{"compound": "P at the Σ27 (115)[1-10] symmetric tilt grain boundary in fcc Cu", "system": "1.0 solute atoms per nm²", "method": "RPBE", "remark": "the same calculation in r2SCAN missed its lab check; may depend on the cell's size", "energy change on moving the solute from its most stable bulk Cu site to the most stable segregation site (negative if bound) [eV]": -0.23}
{"compound": "migration of hafnium in the plane of the coincidence interface between Cu(111) and the Ti-terminated (111) face of TiN", "system": "4:3 heterointerface supercell, azimuthal angle 30°, misfit strain of -2.4% and -2.4% accommodated in TiN", "method": "DFT-r2SCAN", "remark": "this method missed its lab check; an idealized interface", "ΔE_seg (reference: most stable solute site in bulk Cu, negative = segregation favored) [eV]": -0.05}
{"compound": "O diffusion along the coincidence interface of Cu(111) with Ru(0001)", "system": "matched at 13:12 surface cells, rotated by 16.1°, Ru strained by -2.7% and -2.7%", "method": "RPBE", "remark": "the same calculation in r2SCAN missed its lab check; an idealized interface; metastable, as the host can rebuild around the defect", "ΔE_seg (reference: most stable solute site in bulk Cu, negative = segregation favored) [eV]": -0.86}
{"compound": "Co diffusion along the coincidence interface of Cu(111) with β-Si3N4(0001)", "system": "9:1 heterointerface supercell, azimuthal angle 0°, misfit strain of -0.3% and -0.3% accommodated in Si3N4", "method": "DFT-PBEsol", "remark": "the same calculation in r2SCAN missed its lab check; an idealized interface", "ΔE_seg (reference: most stable solute site in bulk Cu, negative = segregation favored) [eV]": -0.45}
{"compound": "O diffusion along the coincidence interface of Cu(111) with Ta-terminated trigonal Ta2N(0001)", "system": "13:9 heterointerface supercell, azimuthal angle 13.9°, misfit strain of -1.2% and -1.2% accommodated in Ta2N", "method": "RPBE", "remark": "the same calculation in r2SCAN missed its lab check; an idealized interface", "ΔE_seg (reference: most stable solute site in bulk Cu, negative = segregation favored) [eV]": -2.57}
{"compound": "Ti diffusion along the coincidence interface of Cu(111) with bcc Ta(110)", "system": "14:10 coincidence cell, rotation angle 10.2°, Ta strained by 3.1% and -2.7%", "method": "DFT-r2SCAN", "remark": "this method missed its lab check; an idealized interface", "ΔE_seg (reference: most stable solute site in bulk Cu, negative = segregation favored) [eV]": -0.33}
{"compound": "Mn diffusion along the coincidence interface of Cu(111) with O-terminated α-Al2O3(0001)", "system": "matched at 13:4 surface cells, rotated by 13.9°, Al2O3 strained by -4.2% and -4.2%", "method": "RPBE", "remark": "the same calculation in r2SCAN missed its lab check; an idealized interface; metastable, as the host can rebuild around the defect", "ΔE_seg (reference: most stable solute site in bulk Cu, negative = segregation favored) [eV]": -2.55}